PET-MAD-S 1.6 (machine-learned potential) run on Ga3PAsSb (P3m1), in the In3PAsSb lattice finished: elastic constant C44 = 28.08 GPa
MACE-MPA-0 (machine-learned potential) run on YIn3N4 (R-3m), in the YSc3N4 lattice (remark: without LO-TO splitting) finished: top zone-centre optical mode = 553 1/cm